DFT results

When RbKCl2 in P4/mmm is calculated with GW (G0W0@PBE), the calculated band gap is 7.37 eV.

When PtNi2 in Cmcm is calculated with WC, the net moment is 0.53 μB/atom.

When Al<sub>10</sub>MoNi in #149 (ε<sub>biax</sub> = -1% in the (0001) plane) is calculated with EAM (force field), the energy relative to the unstrained cell is 1.579 meV/atom and the mean in-plane stress, positive in tension is -1.590 GPa.

We ran HSE06 on ordered ZnSe<sub>0.4</sub>Te<sub>0.6</sub> in #160 and found that its calculated band gap is 1.43 eV.